DFT results

crystal; case; method; remark; result
the reaction CH3CCHCCH2* → CH3CCHCCH* + H* on Si-terminated NiSi2(111); -; optB88-vdW//rev-vdW-DF2; not checked against measurements; reaction energy for separately adsorbed reactants and products 0.54 eV
reaction SiI2N(C(CH3)(NCH3))(CH3)* → SiIN(C(CH3)(NCH3))(CH3)* + I* on Sc/Si-terminated ScSi(010) (axes c < a < b); -; rev-vdW-DF2; "not checked against measurements; the program warned about an electronic state"; reaction energy for separately adsorbed reactants and products -1.87 eV
Si(111):F with one F per top Si; "etch step (*Si)SiF3 + F2(g) → *SiF + SiF4(g) (F2 breaking the last Si-Si back bond; once the site has reacted with 2 F2), 1.15 nm² cell"; r2SCAN+rVV10; "not checked against measurements; an adsorbed atom starts beneath the surface; other bonds change too; the product probably lies well above its usual form"; reaction energy at infinite separation of both reactants and products -6.89 eV
adsorbate-free Si₀.₇₅Ge₀.₂₅(001)-(2×1) with its in-plane lattice constrained to that of Si (−1.0%); "reaction GeH4(g) → GeH3* + H* (dissociative adsorption; GeH3 goes to the Ge atom and H to the Si atom) at the two atoms of one dimer (bare Si and bare Ge), 2.36 nm² cell"; r2SCAN+rVV10; "not checked against measurements; one random arrangement of the alloy; other bonds change too; the product isn't quite the equation's"; energy change on going from the separated reactants to the product -2.14 eV
bare W(110); "reaction Hf(NMe2)4 → C8H23HfN4* + H* (by C-H scission; Hf(NMe2)4 = tetrakis(dimethylamido)hafnium) at a full inhibitor layer of bis(dimethylamino)dimethylsilane (bound by SiMe2(NMe2)2 → SiC4H12N* + C2H6N*; 1.3 per nm²), 1.48 nm² cell"; rev-vdW-DF2//r2SCAN+rVV10; "not checked against measurements; the inhibitors move aside, over an unknown barrier"; final-state energy with products adsorbed, relative to reactants at infinite separation 0.55 eV
the reaction HCHO* → CH2* + O* on Si-terminated tetragonal WSi2(112); -; rev-vdW-DF2; "not checked against measurements; the surface itself rearranges"; reaction energy for separately adsorbed reactants and products -0.87 eV
CH₂CH_ads → CH₂C_ads + H_ads on silicon-terminated Mo₅Si₃(110); -; RPBE//rev-vdW-DF2; not checked against measurements; reaction energy for separately adsorbed reactants and products -0.23 eV
bare Cu(111); reaction MoO2Cl2 → MoOCl2* + O* (dissociative adsorption), 0.88 nm² cell; RPBE//r2SCAN+rVV10; "not checked against measurements; a structure isn't fully relaxed"; energy change on going from the separated reactants to the product 1.64 eV